First-principles data

With scalar-relativistic CCSD(T), we obtain for the He–Mn pair (neutral atoms, isolated) (lowest electronic state found, relative to the separated-atom limit) (remark: not checked against measurements) a potential energy of interaction with the atoms 0.6 Å apart of 73.91 eV, a potential energy of interaction with the atoms 0.7 Å apart of 46.46 eV, a potential energy of interaction with the atoms 0.8 Å apart of 29.98 eV, a potential energy of interaction with the atoms 0.9 Å apart of 19.54 eV, a potential energy of interaction with the atoms 1 Å apart of 13.02 eV and a potential energy of interaction with the atoms 1.1 Å apart of 8.992 eV.